DFT results

rhombohedral lanthanum aluminate in R-3c, #167, nearest-neighbor N_O–Sr_La pair | r2SCAN (remark: the host may rearrange around N_O–Sr_La(+1)) | metastable (+1/0) donor level above the valence band 0.46 eV